DFT results

## Ti3Cu2Ga (P4/mmm), Al atom occupying a Ga lattice site, 1 out of 4
DFT (PBEsol) results
density of states within about 0.4 eV of the Fermi level: 1.023 states/eV per atom

## Y3Cu4Si4 (C2/m), Li atom occupying a Cu lattice site, 1 out of 12
hybrid DFT (HSE06) results
density of states within about 0.4 eV of the Fermi level: 0.179 states/eV per atom

## MgTaPd6 (P4/mmm)
WC results
density of states within about 0.4 eV of the Fermi level: 0.548 states/eV per atom

## CrGaAl2 (I4/mmm), neutral Cr on the Ga site, 32-site supercell
DFT (r2SCAN) results
density of states within about 0.4 eV of the Fermi level: 0.334 states/eV per atom
spin polarisation near the Fermi level: 10.22 %
net spin moment of the cell: 3.394 μB
largest spin moment on one atom: 3.284 μB

## TiFe3Al2 (P4/mmm)
DFT (PBEsol) results
density of states within about 0.4 eV of the Fermi level: 1.052 states/eV per atom
spin polarisation near the Fermi level: -39.85 %
largest spin moment on one atom: 0.972 μB

## D022 vanadium trialuminide
sX-LDA results
density of states within about 0.4 eV of the Fermi level: 0.136 states/eV per atom

## Ba3Pt7Sn2 (C2/m), neutral C at an interstitial site, 36-site supercell
DFT (r2SCAN) results
density of states within about 0.4 eV of the Fermi level: 0.365 states/eV per atom

## Sr7Au3 (P63mc)
DFT (PBEsol) results
density of states within about 0.4 eV of the Fermi level: 0.812 states/eV per atom

## rocksalt scandium(III) nitride (Fm-3m), neutral N self-interstitial, 32-site supercell
DFT (PBEsol) results
remark: doubtful: a missing or small moment may come from starting with too little spin, or none
density of states within about 0.4 eV of the Fermi level: 0.158 states/eV per atom

## Ge2BiGaTe5 (R3m), neutral Ge on the Bi site, 36-site supercell
rVV10 results
remark: doubtful
density of states within about 0.4 eV of the Fermi level: 0.415 states/eV per atom

## Ti2V6C4AsP3 (Cm)
DFT (PBEsol) results
remark: doubtful: the average over energy may be far from the value at the Fermi level itself, and can even change the other way
density of states within about 0.4 eV of the Fermi level: 0.404 states/eV per atom

## triiron tetraoxide (I41/amd)
r²SCAN+rVV10 results
density of states within about 0.4 eV of the Fermi level: 0.473 states/eV per atom
spin polarisation near the Fermi level: -99.90 %
largest spin moment on one atom: 3.962 μB
experiment: Fe3O4 (Fd-3m): ordered moment = 3.82 μB (single crystal, for Fe, 298 K, A (tetrahedral) site, 1.2% Ti, room temperature uncertain)